## HfLaNaO4 [P4/nmm]
GW (G₀W₀@r2SCAN) results
calculated smallest direct gap: 5.532 eV

## NiRuSc2 [Fm-3m]
HSE06 results
density of states within about 0.2 eV of the Fermi level: 0.253 states/eV per atom
mean Fermi velocity: 6.560 10⁵ m/s